DFT results

trigonal ScMg2Rh3 [P-3m1]; r2SCAN; V/N 15.3 Å^3/atom